Calculated properties

tetragonal Ge3Si2C (I-4m2, tetragonal) / PBEsol / elastic tensor component C33: 171.3 GPa / elastic tensor component C44: 77.53 GPa / isotropic Poisson ratio (VRH): 0.231 / hardness (Vickers, empirical estimate): 9.692 GPa / polycrystalline longitudinal sound velocity: 6.443 km/s / transverse acoustic velocity v_T in polycrystalline form: 3.809 km/s
tetragonal Pb5Sb2OTe (P4/mmm, tetragonal) / PBEsol / elastic tensor component C33: 113.9 GPa / elastic tensor component C44: 9.67 GPa / isotropic Poisson ratio (VRH): 0.323 / polycrystalline longitudinal sound velocity: 2.963 km/s / transverse acoustic velocity v_T in polycrystalline form: 1.515 km/s / Debye temperature derived from elastic moduli: 163.8 K
Sn8GeSi (I-4) / PBEsol / elastic tensor component C33: 71.95 GPa / elastic tensor component C44: 32.85 GPa / highest Γ-point phonon frequency of the simulation cell: 318.5 cm⁻¹ / ΔE_mix vs. I-4 Ge9Si and I-4 Sn9Si: 9.001 meV atom⁻¹ / isotropic Poisson ratio (VRH): 0.265 / hardness (Vickers, empirical estimate): 3.933 GPa
hexagonal SrPd2Al3 (P6/mmm, hexagonal) / PBEsol / elastic tensor component C33: 189.2 GPa / elastic tensor component C44: 49.76 GPa / isotropic Poisson ratio (VRH): 0.289 / polycrystalline longitudinal sound velocity: 5.283 km/s / transverse acoustic velocity v_T in polycrystalline form: 2.876 km/s / Debye temperature derived from elastic moduli: 361.0 K
Ba2PbS3 (P-3m1) / PBEsol / elastic tensor component C33: 73.39 GPa / elastic tensor component C44: 39.05 GPa / isotropic Poisson ratio (VRH): 0.275 / polycrystalline longitudinal sound velocity: 4.001 km/s / transverse acoustic velocity v_T in polycrystalline form: 2.229 km/s / Debye temperature derived from elastic moduli: 238.3 K
hexagonal ordered BaAg4Zn0.5Hg0.5 (P-6m2, hexagonal) / r2SCAN / elastic tensor component C33: 104.0 GPa / elastic tensor component C44: 19.33 GPa / isotropic Poisson ratio (VRH): 0.347 / polycrystalline longitudinal sound velocity: 3.241 km/s / transverse acoustic velocity v_T in polycrystalline form: 1.568 km/s / Debye temperature derived from elastic moduli: 184.9 K
trigonal Ta3VW2C3 (P3m1, trigonal) / PBEsol / elastic tensor component C33: 516.8 GPa / elastic tensor component C44: 136.8 GPa / isotropic Poisson ratio (VRH): 0.268 / polycrystalline longitudinal sound velocity: 5.797 km/s / transverse acoustic velocity v_T in polycrystalline form: 3.264 km/s / Debye temperature derived from elastic moduli: 463.5 K
trigonal ordered NbS1.25Se0.75 (P3m1, trigonal) / r²SCAN+D3(BJ) / elastic tensor component C33: 50.31 GPa / elastic tensor component C44: 6.26 GPa / isotropic Poisson ratio (VRH): 0.301
tetragonal ordered Mg2Sn0.5Si0.5O4 (I-4, tetragonal) / PBEsol / elastic tensor component C33: 143.7 GPa / elastic tensor component C44: 44.66 GPa / isotropic Poisson ratio (VRH): 0.365
TaW4 (I4/mmm) / PBEsol / elastic tensor component C33: 498.0 GPa / elastic tensor component C44: 134.2 GPa / Drude ħω_p (rms average over x, y and z): 6.139 eV / free-carrier plasma energy in the ab plane: 6.206 eV / intraband plasma frequency ω_p (E ∥ c): 6.002 eV / ρ × λ (directional average): 12.13 10⁻¹⁶ Ω m²
tetragonal PbSi5C6 (P-4m2, tetragonal) / GFN1-xTB (tight binding) / elastic tensor component C33: 289.5 GPa / elastic tensor component C44: 145.2 GPa / isotropic Poisson ratio (VRH): 0.236 / polycrystalline longitudinal sound velocity: 8.475 km/s / transverse acoustic velocity v_T in polycrystalline form: 4.984 km/s / Debye temperature derived from elastic moduli: 716.3 K
hexagonal Mo4SiC2P (P-6m2, hexagonal) / PBEsol / elastic tensor component C33: 375.6 GPa / elastic tensor component C44: 126.0 GPa / isotropic Poisson ratio (VRH): 0.326 / polycrystalline longitudinal sound velocity: 6.899 km/s / transverse acoustic velocity v_T in polycrystalline form: 3.509 km/s / Debye temperature derived from elastic moduli: 504.6 K